When RhKSe2 (R3m) is calculated with PET-OMat-S (machine-learned potential), the enthalpy of formation is -0.71 eV/atom.
We ran DFT-PBEsol on Al4CuNi2 (I4/mmm) and found that its enthalpy of formation is -0.42 eV/atom.